DFT results

formula & space group & system & method & remark & result \\
\hline
Mo & Im-3m & in shear on (123) along [-1-11], other stresses relaxed & DFT (r2SCAN) & - & lowest Christoffel eigenvalue ρv² over all propagation directions at 17.5% shear strain 5.6 GPa \\
alpha-GaN & - & N interstitial, Cs geometry, charge q = -1 & HSE06 at r2SCAN's lattice & - & bond length r(N–N) in the defect center 1.437 Å \\
Si dangling bond (three Si back bonds) near the interface of Al₂O₃/SiO₂/Si(001) & - & distance from interface 4 0.7 Å, within Si, underside (001) face adjoining SiO₂ & hybrid DFT (HSE06) & one site in one model; this method failed its lab check & thermodynamic transition level ε(0/-1) relative to the Si valence band maximum 0.87 eV; Ec − E(0/-1), Si 0.25 eV; Et − Ev (0/-1), a-Al₂O₃ 4.04 eV; trap level (0/-1) below EC of a-Al₂O₃ 1.40 eV; Et − Ev (0/-1), a-SiO₂ 4.53 eV; trap level (0/-1) below EC of a-SiO₂ 2.95 eV \\
Al₂O₃ & R3̄c & cleavage on the (0001) plane, corundum lattice, split between atomic layers spaced by 0.48 Å, exposing aluminum on each side & DFT (r2SCAN) & not checked against measurements & Griffith work of fracture after relaxation in a 1×1 in-plane cell (both fracture surfaces together) 3.81 J/m^2; unrelaxed cleavage energy (total for both faces) 8.01 J/m^2; peak tensile stress in unrelaxed cleavage 55.1 GPa; separation δ at maximum traction 0.54 Å; rigid W_sep per broken bond 1.63 eV \\